First-principles data

We ran rev-vdW-DF2 on LiCdCl3 (lithium cadmium chloride) (space group Cmc21, #36) and found that its atomic volume is 23.4 Å3/atom.